Simulation summary

Within r²SCAN on HSE06 geometries, a vacancy of Si next to interstitial H in diamond cubic Si (Fd-3m) (charge 0, spin 1/2, about Cs symmetry, nucleus: Si with 3 Si at 2.34 Å, with the most spin) (remark: the isotropic part lacks core polarization) is found to have an isotropic ²⁹Si hyperfine coupling a of -324 MHz and an axial ²⁹Si hyperfine coupling b (A∥ = a + 2b) of -58.0 MHz.
Al on Si's site next to N on O's site in α-quartz SiO2 (P3221) (charge +1, spin 1/2, about C1 symmetry, nucleus: Si with 4 O at 1.59 to 1.65 Å, 4.19 Å from the atom with the most spin) was studied in r²SCAN on HSE06 geometries (remark: the isotropic part lacks core polarization), where its isotropic ²⁹Si hyperfine coupling a equals -5.73 MHz and its axial ²⁹Si hyperfine coupling b (A∥ = a + 2b) equals -0.68 MHz.
Within DFT-HSE06, C on the Si site complexed with O on the N site in beta-Si3N4 (charge 0, spin 1/2, on the N site with 3 Si at a mean 1.73 Å, about Cs symmetry, nucleus: Si with 4 N at 1.72 to 1.76 Å, 2.72 Å from the atom with the most spin, mean of 2 alike) (remark: the isotropic part lacks core polarization) is found to have an isotropic ²⁹Si hyperfine coupling a of -33.5 MHz and an axial ²⁹Si hyperfine coupling b (A∥ = a + 2b) of -1.96 MHz.
Within DFT-HSE06, a C vacancy in 3C-SiC (F-43m) (3C polytype, charge +1, spin 1/2, about Cs symmetry, nucleus: Si with 3 C at 1.86 to 1.90 Å, with the most spin) (remark: the isotropic part lacks core polarization) is found to have an isotropic ²⁹Si hyperfine coupling a of -127 MHz and an axial ²⁹Si hyperfine coupling b (A∥ = a + 2b) of -18.3 MHz.
Within DD-PBE0 on HSE06 geometries, Cu on the Si site in sinoite (Si2N2O) (charge +1, spin 2, about C1 symmetry, nucleus: Si with 1 O at 1.61 Å and 3 N at 1.71 to 1.74 Å, 3.19 Å from the atom with the most spin) (remark: the isotropic part lacks core polarization) is found to have an isotropic ²⁹Si hyperfine coupling a of 8.44 MHz and an axial ²⁹Si hyperfine coupling b (A∥ = a + 2b) of 0.10 MHz.